crystal & space group & system & functional & remark & result \\
\hline
ordered In0.75Ga0.25P & No. 215 & neutral Ga(P) defect, cell size N_atoms = 32 & DFT (LDA) & doubtful & total magnetic moment per cell 0.486 μ_B; maximum local spin moment 0.132 μ_B \\
wurtzite AlN & P63mc & neutral N vacancy, 48-atom cell & DFT-PBE & - & total magnetic moment per cell 1 μ_B; maximum local spin moment 0.294 μ_B \\
InCoO3 & No. 194 & Mg(Co) defect, 1/6 substitution & DFT-PBE & doubtful & total magnetic moment per cell 8.916 μ_B \\
Ga2AlN3 & P63mc & neutral Ga vacancy (site 2 of 2), 48-atom cell & DFT-PBE & doubtful & total magnetic moment per cell 2.981 μ_B \\
LiNbF6 & R-3 & Ru substituting for Nb, 1 in 4 & DFT-PBEsol & - & total magnetic moment per cell 3 μ_B; maximum local spin moment 2.062 μ_B \\
K2S & No. 225 & Bi(S) defect, 1/8 substitution & DFT-r2SCAN & - & total magnetic moment per cell 1.001 μ_B; maximum local spin moment 0.349 μ_B \\
CdCl2 & R-3m & neutral Cl vacancy, 48-atom cell & r2SCAN+D3(BJ)-ATM & - & total magnetic moment per cell 1 μ_B; maximum local spin moment 0.061 μ_B \\
GeSi2O6 & C2 & Al substituting for Ge, 25% Al & DFT-PBEsol & - & total magnetic moment per cell 0.999 μ_B; maximum local spin moment 0.151 μ_B \\
Ge7Si5 & Cm & neutral Si vacancy (site 4 of 5), 36-atom cell & DFT-r2SCAN & doubtful: the moment doesn't fit the electron count, so bands are partly filled on this k-mesh & total magnetic moment per cell 0.562 μ_B; maximum local spin moment 0.096 μ_B \\
ordered Cd0.5Zn0.5O & No. 115 & neutral Vac(Zn) defect, cell size N_atoms = 32 & DFT-PBE & doubtful: the moment doesn't fit the electron count, so bands are partly filled on this k-mesh & total magnetic moment per cell 1.507 μ_B; maximum local spin moment 0.168 μ_B \\
GaP & - & Si(Ga) defect, x_Si = 12.5% & AM05 & doubtful & total magnetic moment per cell 0.145 μ_B; maximum local spin moment 0.021 μ_B \\
monoclinic KO3Cl & - & neutral Vac(K) defect, cell size N_atoms = 40 & PBE+rVV10L & - & total magnetic moment per cell 1 μ_B; maximum local spin moment 0.059 μ_B \\